First-principles data

(1,5-cyclooctadiene)(ethylcyclopentadienyl)iridium adsorbed on Ir(111), with a quarter layer of O in fcc hollows (2×2), coverage 0.98 × 10¹⁴ cm⁻², molecular state; r2SCAN+rVV10; shortest adsorbate–surface C–Ir distance 2.12 Å; largest C-H bond length change upon adsorption 0.110 Å; largest Ir-C bond length change upon adsorption 0.066 Å; largest change in C–C bond distance upon adsorption 0.049 Å